DFT results

Calculations on substitutional titanium on the hafnium site paired with substitutional indium on the hafnium site in monoclinic HfO2 (P21/c) (charge state 0, total spin 1/2, approximate point group C1) with DD-PBE0 on HSE06 geometries (remark: a lower, rearranged state exists) yield a net spin on all the Hf atoms of -0.01 electrons, a net spin on all the In atoms of 0.00 electrons, a net spin on all the O atoms of 1.05 electrons and a net spin on all the Ti atoms of -0.03 electrons.